Simulation summary

CdAg2SiSe4 in I-42m, -1% [001] uniaxial strain
functional: rMS-RPBEl
strain energy per atom: 0.270 meV per atom
σ_uniaxial (tensile > 0): -0.284 GPa

Zn3TeS2 in I212121, (001) in-plane biaxial strain of +3%
functional: MACE-MPA-0 (machine-learned potential)
strain energy per atom: 9.272 meV per atom
average in-plane normal stress (+ tensile, − compressive): 2.312 GPa

beta-cristobalite silicon(IV) oxide in I-42d, +1% [110] uniaxial strain
functional: BKS (force field)
remark: doubtful
strain energy per atom: 0.419 meV per atom
σ_uniaxial (tensile > 0): 0.823 GPa

RaNa4P2 in R-3m, -2% [1-100] uniaxial strain
functional: r2SCAN+D3(BJ)+SOC
strain energy per atom: 2.102 meV per atom
σ_uniaxial (tensile > 0): -1.342 GPa

Au2Pd3Zr in Cmmm, (001) in-plane biaxial strain of -1%
functional: EAM (force field)
strain energy per atom: 0.570 meV per atom
average in-plane normal stress (+ tensile, − compressive): -0.548 GPa

half-Heusler SnRhTa, (001) in-plane biaxial strain of +4.5%
functional: N12
strain energy per atom: 59.98 meV per atom
average in-plane normal stress (+ tensile, − compressive): 10.92 GPa

K4IBrCl2F4 in Amm2, (001) in-plane biaxial strain of -3%
functional: r²SCAN
strain energy per atom: 4.260 meV per atom
average in-plane normal stress (+ tensile, − compressive): -0.913 GPa

CoLaH6 in R-3m, (0001) in-plane biaxial strain of -1.5%
functional: MS2
strain energy per atom: 2.399 meV per atom
average in-plane normal stress (+ tensile, − compressive): -3.008 GPa

gallium mononitride (GaN), sheared by +2.25% between the [1-100] and [11-20] axes
functional: LAK
strain energy per atom: 2.503 meV per atom
stress in shear: 2.759 GPa

MgBe2SeS2 in Cc, +2.4% uniaxial strain along [001], other dimensions held
functional: r²SCAN
strain energy per atom: 4.123 meV per atom
σ_uniaxial (tensile > 0): 3.018 GPa

GaTa2C MAX phase in P63/mmc, (0001) in-plane biaxial strain of +1.2%
functional: SevenNet-l3i5 (machine-learned potential)
strain energy per atom: 2.797 meV per atom
average in-plane normal stress (+ tensile, − compressive): 2.537 GPa

Ag2PtNiO4 in P2/m, uniaxially strained by +3% along [010], zero transverse strain
functional: r²SCAN
strain energy per atom: 9.265 meV per atom
σ_uniaxial (tensile > 0): 7.530 GPa

ordered In0.6Al0.4Sb0.4As0.6 in R3m, -1% [1-100] uniaxial strain
functional: r2SCAN+D3(BJ)-ATM
strain energy per atom: 0.661 meV per atom
σ_uniaxial (tensile > 0): -0.769 GPa

zinc-blende magnesium telluride, +2% [110] uniaxial strain
functional: GGA-PBEsol
strain energy per atom: 1.310 meV per atom
σ_uniaxial (tensile > 0): 0.631 GPa

CuAu-ordered copper indium disulfide in P-4m2, (100) biaxial strain, ε∥ = +3%, ε⊥ = 0
functional: MACE-MPA-0 (machine-learned potential)
strain energy per atom: 16.54 meV per atom
average in-plane normal stress (+ tensile, − compressive): 3.786 GPa

beryllium telluride (BeTe) in P42/mnm, -1% [110] uniaxial strain
functional: GGA-PBEsol
strain energy per atom: 0.388 meV per atom
σ_uniaxial (tensile > 0): -0.531 GPa

ordered Mg0.6Zn0.4Se in I-4m2, uniaxially strained by +3% along [110], zero transverse strain
functional: TM
strain energy per atom: 4.706 meV per atom
σ_uniaxial (tensile > 0): 2.121 GPa

CdPb3SSe3 in Imm2, (001) in-plane biaxial strain of +1%
functional: rVV10
strain energy per atom: 2.137 meV per atom
average in-plane normal stress (+ tensile, − compressive): 1.197 GPa

TiCu2Ag2Te4 in I-42m, (001) in-plane biaxial strain of +0.75%
functional: PET-MAD-S 1.6 (machine-learned potential)
strain energy per atom: 0.529 meV per atom
average in-plane normal stress (+ tensile, − compressive): 0.422 GPa

Co2CaSi2 in I4/mmm, uniaxially strained by +3% along [110], zero transverse strain
functional: MACE-MPA-0 (machine-learned potential)
strain energy per atom: 8.113 meV per atom
σ_uniaxial (tensile > 0): 5.479 GPa

ordered Mg0.4Cd0.4Hg0.2Te in Imm2, (100) biaxial strain, ε∥ = +1.6%, ε⊥ = 0
functional: GGA-PBEsol
strain energy per atom: 4.601 meV per atom
average in-plane normal stress (+ tensile, − compressive): 1.316 GPa

InIrZrMg in F-43m, -1.5% [110] uniaxial strain
functional: r²SCAN
strain energy per atom: 1.777 meV per atom
σ_uniaxial (tensile > 0): -2.092 GPa

ordered RbMg0.5Cd0.5F3 in Fm-3m, (001) in-plane biaxial strain of +1.5%
functional: GGA-PBEsol
strain energy per atom: 2.726 meV per atom
average in-plane normal stress (+ tensile, − compressive): 1.869 GPa

bismuth selenide bromide (BiSeBr) in P21/m, sheared by +1.12% between the [010] and [100] axes
functional: PBEsol+D3(BJ)
strain energy per atom: 0.104 meV per atom
stress in shear: 0.120 GPa

MnP-type tungsten monophosphide in Pnma, +2% [100] uniaxial strain
functional: MACE-MPA-0 (machine-learned potential)
strain energy per atom: 4.860 meV per atom
σ_uniaxial (tensile > 0): 5.392 GPa

Pb2SeTe in R-3m, +3% biaxial strain in the (0001) plane
functional: r²SCAN
strain energy per atom: 11.58 meV per atom
average in-plane normal stress (+ tensile, − compressive): 1.878 GPa

AgInTe2O8 in C2/m, +3% biaxial strain in the (001) plane
functional: GGA-PBEsol
remark: doubtful: it relaxed to a cell whose proportions differ from the given one's by over 8%
strain energy per atom: 6.366 meV per atom
average in-plane normal stress (+ tensile, − compressive): 2.160 GPa

In2O3 in Pbcn, +4.5% biaxial strain in the (001) plane
functional: r²SCAN
strain energy per atom: 43.67 meV per atom
average in-plane normal stress (+ tensile, − compressive): 11.90 GPa

PbSn3Cs4Sb4 in P3m1, (10-10) in-plane biaxial strain of -0.8%
functional: GGA-PBEsol
strain energy per atom: 0.538 meV per atom
average in-plane normal stress (+ tensile, − compressive): -0.269 GPa

Ga2NAs in P3m1, (11-20) biaxial strain, ε∥ = +1.5%, ε⊥ = 0
functional: LDA
strain energy per atom: 5.435 meV per atom
average in-plane normal stress (+ tensile, − compressive): 3.639 GPa

CdP2 in Pna21, -2.4% biaxial strain in the (001) plane
functional: GGA-PBEsol
strain energy per atom: 8.658 meV per atom
average in-plane normal stress (+ tensile, − compressive): -2.568 GPa

ThTeF2 in Pmmn, -0.8% [001] uniaxial strain
functional: r²SCAN
strain energy per atom: 0.325 meV per atom
σ_uniaxial (tensile > 0): -0.667 GPa